Simulation summary

Calculations on a Pb2SO4F2(001) slab [C2/c] (12.3-Å-thick slab) with r²SCAN yield an E_vac − E_CBM of 1.6 eV.